* La3Y2Sb3As [P63/mcm]: r2SCAN meta-GGA theoretical band gap Eg 0.0 eV
* trigonal RbBe2F5 [P321]: HSE06 hybrid DFT theoretical minimum direct energy gap 9.21 eV, mass density 2.71 g/cm³, energy relative to the most stable decomposition products -10 meV per atom
* tetragonal TiV3 [P4/mmm]: GGA-PBE mass density 5.79 g/cm³, energy relative to the most stable decomposition products 81 meV per atom, E_coh per atom 5.28 eV atom⁻¹, density of states at the Fermi level 1.89 per eV per atom
* rhombohedral Lu2YH4 [R-3m]: r2SCAN meta-GGA mass density 7.57 g/cm³, energy relative to the most stable decomposition products 45 meV per atom, E_coh per atom 3.78 eV atom⁻¹, density of states at the Fermi level 0.24 per eV per atom
* orthorhombic NaAuSe [Fddd]: r2SCAN+rVV10 magnetic moment per atom 0.0 μB per atom
* cubic Dy3Mg13 [Im-3m]: GGA-PBE enthalpy of formation 0.0 eV atom⁻¹
* tetragonal titanium nitride fluoride [P4/nmm]: r2SCAN+rVV10 volume per atom 11 Å3/atom
* cubic LaRh4As12 [Im-3]: r2SCAN meta-GGA enthalpy of formation -0.6 eV atom⁻¹